Computed values

rhombohedral BaTiO3 (R3m) | GW (G0W0 from PBE) | computed bandgap energy: 3.91 eV [experiment: BaTiO3 (P4mm): band gap 3.1 eV (undoped, approximate)]
tetragonal Zr2SnCaO6 (P4/mmm, no. 123), at 4 GPa | DFT-PBEsol | unit-cell edge length a: 4.081 Å | length of lattice vector c: 8.174 Å | mass density: 5.333 g/cm^3 | nearest-neighbor distance averaged over all atoms: 2.201 Å | mean distance between the calcium site and the 12 closest atoms: 2.846 Å